Computed values

We ran PBEsol on As1 Nb1 P1 Ta1 [Imm2] and found that its DOS near E_F (about ±0.2 eV) is 0.165 states/eV per atom and its Fermi velocity averaged over the Fermi surface is 3.242 10⁵ m/s. We ran PBE on a (100)-cut slab of intermetallic AgIn (film thickness ~7 Å, plane indexed on the ordered lattice) and found that its DOS near E_F (about ±0.2 eV) is 0.428 states/eV per atom. We ran PBE on HfCo2Si (hafnium cobalt silicide) [P4/mmm] and found that its DOS near E_F (about ±0.2 eV) is 0.709 states/eV per atom and its Fermi velocity averaged over the Fermi surface is 2.903 10⁵ m/s. We ran PBE+D4 on a (110)-cut slab of GaP (gallium phosphide) (roughly 10 Å in thickness, outermost P sites occupied by Sb) (remark: doubtful) and found that its DOS near E_F (about ±0.2 eV) is 0.055 states/eV per atom. When the (100) surface of Fe3NiP2 [Pmn21] (3.5 Å film) is calculated with WC, the DOS near E_F (about ±0.2 eV) is 0.863 states/eV per atom, the spin polarization near the Fermi level is -56.87 % and the maximum site-projected spin moment is 2.302 μB. We ran r²SCAN on Ge1 Nb1 Si1 Ti1 (010) [Cm] (film thickness 7.2 Å) and found that its DOS near E_F (about ±0.2 eV) is 0.650 states/eV per atom. We ran PBEsol on a (311)-cut slab of Pd (roughly 10 Å in thickness, outermost Pd sites occupied by Cu) and found that its DOS near E_F (about ±0.2 eV) is 1.661 states/eV per atom. We ran PBE on PtAu [R-3m] and found that its DOS near E_F (about ±0.2 eV) is 0.601 states/eV per atom and its Fermi velocity averaged over the Fermi surface is 6.246 10⁵ m/s. When an ultrathin sheet of Nb1 S2 Se2 Sn1 [Pm] (1 ML) is calculated with rev-vdW-DF2, the DOS near E_F (about ±0.2 eV) is 0.387 states/eV per atom. When ZrSi2 [Cmcm] is calculated with LDA, the DOS near E_F (about ±0.2 eV) is 0.225 states/eV per atom. We ran PBEsol+D3(BJ) on ordered Sn0.5Ge0.5 [P3m1] and found that its DOS near E_F (about ±0.2 eV) is 0.132 states/eV per atom. We ran WC on ordered Si0.5Sn0.5 [Ama2] and found that its DOS near E_F (about ±0.2 eV) is 0.091 states/eV per atom. When an ultrathin sheet of arsenolamprite (As) (4-layer stack) is calculated with PBE+D3(BJ), the DOS near E_F (about ±0.2 eV) is 0.074 states/eV per atom. When a (010)-oriented surface of TiNiGe2 (titanium nickel germanide) [Pmn21] (film thickness 11.5 Å) is calculated with LDA, the DOS near E_F (about ±0.2 eV) is 0.587 states/eV per atom. We ran PBE on C1 Ge1 Pb1 Si1 (11-20) [R3m] (film thickness 5.7 Å) and found that its DOS near E_F (about ±0.2 eV) is 0.546 states/eV per atom. We ran PBE+D3(BJ) on a (11-20)-oriented surface of CuZnSe2 (copper zinc selenide) [R3m] (film thickness 3.9 Å) and found that its DOS near E_F (about ±0.2 eV) is 0.820 states/eV per atom. We ran PBE on ordered W0.5Mo0.5 [Cmmm] and found that its DOS near E_F (about ±0.2 eV) is 0.548 states/eV per atom and its Fermi velocity averaged over the Fermi surface is 7.526 10⁵ m/s. We ran PBEsol+D3 on an ultrathin sheet of As1 Bi1 In2 [P4mm] (1 ML) and found that its DOS near E_F (about ±0.2 eV) is 0.280 states/eV per atom. We ran LDA on an ultrathin sheet of Hf3 S2 Se2 Te2 [C2/m] (1 ML) (remark: doubtful: the average over energy may be far from the value at the Fermi level itself, and can even change the other way) and found that its DOS near E_F (about ±0.2 eV) is 0.115 states/eV per atom. When the (010) surface of Ag3O4 [P21/c] (13.8 Å film) is calculated with PBEsol, the DOS near E_F (about ±0.2 eV) is 0.577 states/eV per atom. We ran r2SCAN+rVV10 on intermetallic CoPd (10-10) [R-3m] (film thickness 5.4 Å) and found that its DOS near E_F (about ±0.2 eV) is 0.792 states/eV per atom, its spin polarization near the Fermi level is -65.45 % and its maximum site-projected spin moment is 2.161 μB. We ran BLYP on the (100) surface of WMoGe2Si2 [C2/m] (8.1 Å film) and found that its DOS near E_F (about ±0.2 eV) is 0.617 states/eV per atom. When a (110)-cut slab of intermetallic Li2AgCd (roughly 9 Å in thickness, outermost Ag sites occupied by Au) is calculated with PBEsol, the DOS near E_F (about ±0.2 eV) is 0.491 states/eV per atom. We ran PBEsol on a (100)-oriented surface of PtNiGe (platinum nickel germanide) [Pmmn] (film thickness 9.8 Å) and found that its DOS near E_F (about ±0.2 eV) is 0.551 states/eV per atom. When NbW2Si6 (niobium tungsten silicide) [C2/m] is calculated with rSCAN, the DOS near E_F (about ±0.2 eV) is 0.262 states/eV per atom. When a (010)-oriented surface of Lu2InAl2As (lutetium indium aluminum arsenide) [Amm2] (film thickness 8.4 Å) is calculated with PBE, the DOS near E_F (about ±0.2 eV) is 0.334 states/eV per atom. When a (111)-oriented surface of awaruite (Ni3Fe) (film thickness 8.1 Å) is calculated with PBE, the DOS near E_F (about ±0.2 eV) is 0.826 states/eV per atom, the spin polarization near the Fermi level is -66.53 % and the maximum site-projected spin moment is 2.916 μB. We ran optB86b-vdW on a sheet of NaTiWO4 [P3m1] (1 layer) and found that its DOS near E_F (about ±0.2 eV) is 0.464 states/eV per atom, its spin polarization near the Fermi level is 40.26 % and its maximum site-projected spin moment is 0.522 μB. When a (010)-cut slab of intermetallic AgAl3 (around 12 Å thick, {110} surface in the parent cubic setting, substitutional Ni on the outermost Ag sites) is calculated with PBE (remark: doubtful), the DOS near E_F (about ±0.2 eV) is 0.464 states/eV per atom. When ordered Hf0.75Zr0.25N (100) [Imm2] (film thickness 6.2 Å) is calculated with LDA, the DOS near E_F (about ±0.2 eV) is 0.617 states/eV per atom. We ran PBE+D3(BJ) on intermetallic Li2Mg (100) [Cmcm] (film thickness 7.3 Å) and found that its DOS near E_F (about ±0.2 eV) is 0.579 states/eV per atom. When a (111)-cut slab of Co (roughly 10 angstroms thick) is calculated with r²SCAN (remark: doubtful: a missing or small moment may come from starting with too little spin, or none), the DOS near E_F (about ±0.2 eV) is 2.244 states/eV per atom.